a single vanadium atom on the (100) face of palladium was studied in GGA-PBEsol, where its nearest Pd neighbor distance in the transition-state geometry of the most favorable hop equals 2.17 angstrom, its height above the topmost atom of the clean surface at the saddle point of the lowest-barrier hop equals 1.42 angstrom, its net Bader charge at the saddle point of the lowest-energy hopping path equals 0.96 e and its absolute value of the Hirshfeld-projected spin moment on the adatom, easiest-hop TS equals 1.73 μ_B.